First-principles data

| Crystal | Case | Method | Remark | Result |
|---|---|---|---|---|
| amorphous HfO₂ film surface with an areal OH density of 6.7/nm² | reaction O-H* + Hf(MeCp)2Me(OMe) → O-Hf(MeCp)2(OMe)* + CH4 (Hf(MeCp)2Me(OMe) = methoxo(methyl)bis(methylcyclopentadienyl)hafnium) at a full inhibitor layer of (dimethylamino)trimethylsilane (bound by SiMe3(NMe2) + H* → SiC3H9* + C2H7N; 2.5 per nm²), 1.19 nm² cell | r²SCAN+rVV10 | not checked against measurements; a spectator ligand has slipped on or left its metal; one patch of a glass that a learned potential made | energy of the transition state with respect to the separated reactants 1.90 eV; activation barrier relative to the adsorbed state 2.73 eV; shift of the transition-state energy by the inhibitor, inhibited less uninhibited surface, each at its best site 2.53 eV |
| TiN (100), bare | reaction [C2H6N]* + Mo(PhEt)2 → [C2H6N]Mo(PhEt)* + PhEt (Mo(PhEt)2 = bis(ethylbenzene)molybdenum) at a full inhibitor layer of bis(dimethylamino)dimethylsilane (bound by SiMe2(NMe2)2 → SiC4H12N* + C2H6N*; 1.1 per nm²), less one molecule per cell,, 1.78 nm² cell | optB88-vdW//r²SCAN+rVV10 | not checked against measurements; a structure isn't fully relaxed; from a constrained structure, not a true saddle; its electronic state is in doubt; the true top may be higher | energy of the transition state with respect to the separated reactants 1.19 eV |
| pristine Mo(110) | reaction [C5H14NSi]* + Mo(NtBu)2(NMe2)2 → NMe2* + [C5H14NSi]Mo(NtBu)2(NMe2)* (Mo(NtBu)2(NMe2)2 = bis(tert-butylimido)bis(dimethylamido)molybdenum) at a full inhibitor layer of (dimethylamino)trimethylsilane (bound by SiMe3(NMe2) → SiC5H14N* + ½ H2; 2.0 per nm²), 1.54 nm² cell | optB88-vdW//r²SCAN+rVV10 | not checked against measurements | energy of the transition state with respect to the separated reactants 0.38 eV; activation barrier relative to the adsorbed state 1.62 eV; final-state energy with products adsorbed, relative to reactants at infinite separation -0.95 eV |
| amorphous Ta₂O₅ film surface with an areal OH density of 4.7/nm² | reaction O-H* + MoOF4 → O-MoF4(OH)*, 1.27 nm² cell | HSE06-D3(BJ)//r²SCAN+rVV10 | r2SCAN+rVV10 missed its lab check on barriers; a lower path may exist; a proton moves first, over the path's highest saddle; one patch of a glass that a learned potential made; other bonds change too; the slab has a lower form | transition-state energy (relative to the separated reactants, after a proton's move) -1.33 eV |